Calculated properties

α-cristobalite SiO2(101) with a single-silanol density of 4.9 nm⁻², band of the Si-O stretch of OH bonded to Hf and Si (one mode per cell) at the reacting site after the step O-HfCl2(OH)* + H2O → O-HfCl(OH)2* + HCl (earlier: HfCl4 binds at O-H and loses Cl as HCl, then H2O replaces the grafted group's Cl with OH, releasing HCl), slab model with a cell area of 1.6 nm² | r2SCAN+rVV10 (remark: the product may have lower forms) | average length of the stretching bonds 1.671 Å | bond-parallel Cartesian force constant k_∥ between the two bonded atoms 19.6 eV/Å² | relative contribution of the named vibration to the band 76 %